Crystal	Space group	Case	Functional	Remark	Result
AgAsSe	Pnma	-	Meep, on r2SCAN+rVV10	-	wire-grid extinction ratio at 248 nm 22.6 dB; wire-grid transmittance at 248 nm 44 %
Ba₂O₆SrTe	C2/m	temperature: 300	r²SCAN	-	lattice thermal conductivity in its best direction at 300 K by the Boltzmann equation in r2SCAN 1.00 W/(m K); mean lattice thermal conductivity with one isotope of each element at 300 K by the Boltzmann equation in r2SCAN 0.99 W/(m K); share of the heat-carrying phonons' scattering that is by four-phonon collisions at 300 K by the Boltzmann equation in r2SCAN 28.4 %; free path beyond which half of the heat is carried at 300 K by the Boltzmann equation in r2SCAN 1.7 nm; lattice thermal conductivity along a at 300 K by the Boltzmann equation in r2SCAN 0.98 W/(m K); lattice thermal conductivity along b at 300 K by the Boltzmann equation in r2SCAN 0.99 W/(m K)
TiVN	P31m	spin-orbit: if heavy	anisotropic Eliashberg theory in r2SCAN	-	superconducting temperature by anisotropic Eliashberg theory in r2SCAN, with any correction for spin-orbit coupling 0.3 K
thorium cobalt germanide (ThCo₂Ge₂)	I4/mmm	gap: HSE06, wavelength: 365, period: 100, width: 30, height: 225	r2SCAN, with independent particles	-	film's refractive index n at 365 nm 3.04; film's extinction coefficient k at 365 nm 2.12
zinc gallium tin antimonide (ZnGaSnSb₃)	C222₁	-	r2SCAN+rVV10	-	magnetic moment 0.0 μB per atom
LN-type zinc metastannate	-	-	PBEsol, with HSE06's band energies	-	weighted electron mobility, the mobility times the density-of-states mass to the power 3/2 29 cm²/(V s); electron mobility along c, where the crystal is tetragonal, trigonal or hexagonal 220 cm²/(V s)
SrCu3O4	Pm-3n	-	Boltzmann equation in r2SCAN+U	without scattering by spins	ratio of the best direction's lattice thermal conductivity to the worst's at 300 K by the Boltzmann equation in r2SCAN+U 1.00; lattice thermal conductivity in its worst direction at 300 K by the Boltzmann equation in r2SCAN+U 11.28 W/(m K); mean lattice thermal conductivity at 300 K by the Boltzmann equation in r2SCAN+U 11.28 W/(m K)
scandium gallium bromide (ScGaBr)	P-3m1	-	r²SCAN	-	magnetic moment 0.0 μB per atom
Al₂Cu₂S₃Se	C2	-	r2SCANh	-	computed least direct gap 2.77 eV; computed band gap with spin-orbit coupling 2.77 eV; density 3.87 g/cm³; energy above competing phases 6 meV/atom
SrIn5	P6/mmm	-	r2SCAN with the coupling to phonons	-	Sommerfeld coefficient γ in r2SCAN 13.89 mJ/(mol K²)
hexagonal Ge₅Y₃	P-62c	-	r²SCAN	-	magnetic moment 0.0 μB per atom
AsPO5	P212121	-	HSE06, of the electrons alone, at long wavelengths	-	birefringence 0.047; refractive index 1.708
YTa3O9	P21/m	-	G0W0 from r2SCAN (with r2SCAN's spin-orbit coupling added)	-	computed least direct gap by G0W0 with spin-orbit coupling 4.52 eV; computed excess of the least direct gap over the band gap by G0W0 with spin-orbit coupling 0.18 eV
α-O₄Sr₂V	I4/mmm	-	r2SCAN, with independent particles	-	film's extinction coefficient k at 365 nm 0.48; film's refractive index n at 365 nm 2.52
tungsten molybdenum boride (WMoB)	Fmmm	(100)-oriented surface	r²SCAN	-	work function 5.0 eV
cerium zirconium oxide (Ce₄ZrO₁₀)	R-3m	-	HSE06	-	computed band gap 3.4 eV
vanadium boride (V₃B₂)	P4/mbm	(221)-oriented surface	r²SCAN	-	surface energy 3.9 J/m²
Ir-In compound IrIn₅	Pmma	-	r²SCAN	-	shear modulus 27 GPa; Young's modulus 73 GPa
SnO2	P-3m1	-	r2SCAN+rVV10	-	electrons' distance to the next band at their edge 4.15 eV; holes' least distance to the next band, among the states near their edge 0.00 eV; hole mass in the lightest direction 1.51 mₑ; hole mass in the heaviest direction 6.51 mₑ; distance from the holes' edge to the other spin's 0.00 eV; holes' distance to the next band at their edge 0.99 eV
rock salt protactinium monocarbide	-	-	r2SCAN+rVV10	-	shear modulus 86 GPa; Young's modulus 223 GPa
Fe-Co compound Fe₅Co	P4/mmm	(111)-oriented surface	r²SCAN	-	work function 4.3 eV
V2SnC MAX phase	P63/mmc	-	PBEsol	-	volume 13 Å³ per atom
Y4Ti3SnO14	R-3m	-	r²SCAN	-	shear modulus 108 GPa; Young's modulus 274 GPa
indium molybdenum oxide (InMoO₄)	Cmmm	-	Boltzmann equation in r2SCAN+U	-	share of the lattice thermal conductivity that is tunnelling between modes at 300 K by the Boltzmann equation in r2SCAN+U 2.38 %; mean width of the phonons, as a share of their frequency, at 300 K by the Boltzmann equation in r2SCAN+U 2.34 %
Al₄CdSSb₄	Cm	-	Meep, on r2SCAN+rVV10 with the gap of HSE06	-	efficiency of a flat lens's zone at 633 nm 73.5 %
cadmium zinc telluride (CdZnTe₂)	P-4m2	-	HSE06	-	computed least direct gap 1.82 eV
sodium copper iron oxide (Na₄Cu₃FeO₈)	R-3m	-	r2SCAN+U	without scattering by spins	lattice thermal conductivity along a at 300 K by the Boltzmann equation in r2SCAN+U 17.44 W/(m K); lattice thermal conductivity along b at 300 K by the Boltzmann equation in r2SCAN+U 17.44 W/(m K); lattice thermal conductivity along c at 300 K by the Boltzmann equation in r2SCAN+U 9.58 W/(m K); lattice thermal conductivity in its best direction at 300 K by the Boltzmann equation in r2SCAN+U 17.44 W/(m K); mean lattice thermal conductivity with one isotope of each element at 300 K by the Boltzmann equation in r2SCAN+U 14.95 W/(m K)
copper vanadium fluoride (CuVF₆)	P-1	-	Boltzmann equation in r2SCAN	-	share of the lattice thermal conductivity that is tunnelling between modes at 300 K by the Boltzmann equation in r2SCAN 9.24 %; mean width of the phonons, as a share of their frequency, at 300 K by the Boltzmann equation in r2SCAN 3.43 %
La-Fe-Al compound LaFeAl₄	Pmma	-	r²SCAN	-	density 4.53 g/cm³; energy above competing phases 28 meV/atom; cohesive energy 4.21 eV/atom; states at Fermi level 0.36 per eV per atom
InAl11O17	P63/mmc	-	HSE06	-	volume 11 Å³ per atom
ZnBeSe2	I-42d	temperature: 900, bands: hse06, doping: 19	Boltzmann transport at a constant relaxation time (r2SCAN's bands fitted to HSE06's, with spin-orbit coupling)	-	Seebeck coefficient with 10¹⁹ electrons per cm³ at 900 K from the bands alone -400 μV/K; conductivity mass with 10¹⁹ electrons per cm³ at 900 K 0.41 mₑ; complexity factor with 10¹⁹ electrons per cm³ at 900 K 2.4; peak power factor with electrons at 900 K for 10 fs 52.4 μW/(cm K²); peak power factor with electrons at 900 K for 10 fs along the best axis 60.3 μW/(cm K²); ratio of the best axis's peak power factor with electrons at 900 K to the worst axis's at that doping 1.8
cadmium scandium oxide (CdSc₂O₄)	Fd-3m	-	HSE06	-	computed band gap 4.5 eV